Calculations on a Ge vacancy near the interface of SiO2 on Si0.5Ge0.5(001) strained to Si (2.1 Å into the Si0.5Ge0.5 from interface 1, at a site bonded to 2 Ge + 2 Si) with HSE06 hybrid DFT (remark: one site in one model; the defect moves or rebonds away from this site; the carrier is trapped on other atoms nearby; its rebonding leaves an atom further out short of a bond; this method missed its lab check) yield a Franck–Condon (vertical) charge transition level, -1 → -2, above the Si<sub>0.5</sub>Ge<sub>0.5</sub> valence band edge of 0.86 eV, a relaxation energy after the vertical transition from charge -1 to -2 of 0.33 eV and a configuration-coordinate difference ΔQ between the -1 and -2 charge states of 3.7 amu^½ Å.